In2CrO5 (space group #62) by r2SCAN+U → density 6.52 g/cm³, energy above competing phases 40 meV/atom
BaSnMoO6 (space group #131) by r2SCAN → density 5.88 g/cm³, energy above competing phases 237 meV/atom, cohesive energy 5.33 eV/atom
GaRuO4 (space group #65) by r2SCAN → density 6.24 g/cm³, energy above competing phases 22 meV/atom, cohesive energy 4.87 eV/atom
Ti4IrN3 (space group P63/mmc) by r2SCAN → density 8.11 g/cm³, cohesive energy 6.64 eV/atom, states at Fermi level 0.40 per eV per atom
NdCoGe (space group #129) by r2SCAN → density 7.58 g/cm³, energy above competing phases 26 meV/atom, states at Fermi level 0.37 per eV per atom
La3Rh2Pt (space group #193) by r2SCAN → density 8.89 g/cm³, energy above competing phases 19 meV/atom, cohesive energy 5.67 eV/atom, states at Fermi level 0.62 per eV per atom
ordered Sc0.75Al0.25N (space group #156) by r2SCAN → density 3.99 g/cm³, cohesive energy 6.26 eV/atom, states at Fermi level 0.171 per eV per atom
TaCoB2 (space group #62) by r2SCAN → density 11.56 g/cm³, cohesive energy 6.88 eV/atom, states at Fermi level 0.327 per eV per atom
Ni2Rh2O5 (space group #32) by r2SCAN+U → density 7.38 g/cm³, energy above competing phases 87 meV/atom
Mg5CrAs4 (space group #24) by r2SCAN+rVV10 → density 3.42 g/cm³, energy above competing phases 95 meV/atom, cohesive energy 3.12 eV/atom, states at Fermi level 0.22 per eV per atom
Ca3TiO5 (space group #12) by r2SCAN → density 3.24 g/cm³, energy above competing phases 47 meV/atom, cohesive energy 6.10 eV/atom
Lu2NiGeF2 (space group #156) by HSE06 → density 8.56 g/cm³, energy above competing phases 293 meV/atom
Pd2Au2MoTe5 (space group #2) by r2SCAN+rVV10 → density 9.48 g/cm³, energy above competing phases 48 meV/atom, cohesive energy 3.73 eV/atom, states at Fermi level 0.30 per eV per atom
InMoO (space group #10) by r2SCAN → density 7.49 g/cm³, energy above competing phases 83 meV/atom, cohesive energy 4.62 eV/atom, states at Fermi level 0.36 per eV per atom
Mg2CoSe3 (space group #8) by r2SCAN+rVV10 → density 4.65 g/cm³, energy above competing phases 34 meV/atom, states at Fermi level 0.06 per eV per atom
Mn3FeAl11 (space group #1) by r2SCAN → density 4.10 g/cm³, energy above competing phases 16 meV/atom, cohesive energy 3.81 eV/atom, states at Fermi level 0.20 per eV per atom